Task: estimate the r²SCAN+rVV10 result for K2LiScCl6 (I4/m).
Answer: formation energy -2.4 eV per atom

Task: estimate the PET-OMat-S (machine-learned potential) result for AlV₃ (P4/mmm).
Answer: formation energy -0.2 eV per atom

Task: estimate the DFT (PBEsol) result for Sn₄AgAu₂ (R3̄m).
Answer: formation energy -0.1 eV per atom

Q: What does r²SCAN+rVV10 give for half-Heusler ZrNiGe (F-43m)?
A: The formation energy is -0.9 eV per atom.

Q: What does r²SCAN-L give for SnSiGe₂C (Cm) (remark: doubtful: it includes the strain energy of another functional's geometry)?
A: The formation energy is 0.5 eV per atom.

Task: estimate the rVV10 result for a 2D form of Th₂S₂SeH₂ (R3̄m) (1 layer).
Answer: formation energy -1.5 eV per atom

Task: estimate the hybrid DFT (HSE06) result for Al₄PtCo₃ (R3) (remark: doubtful).
Answer: formation energy -0.6 eV per atom

Task: estimate the DFT (PBEsol) result for Mg₄AsSe₂I (I4̄).
Answer: formation energy -1.0 eV per atom

Task: estimate the r²SCAN+rVV10 result for Al₄SrO₇ (C2/c).
Answer: formation energy -3.4 eV per atom

Task: estimate the DFT (r2SCAN) result for FeMn (P6̄m2).
Answer: formation energy 0.5 eV per atom

Task: estimate the MACE-MPA-0 (machine-learned potential) result for Al₈Cu₃Co₃Ni₂ (Amm2).
Answer: formation energy -0.5 eV per atom

Q: What does r²SCAN+D3(BJ) give for Pd₃HfSc₂Ge₃ (Amm2)?
A: The formation energy is -1.0 eV per atom.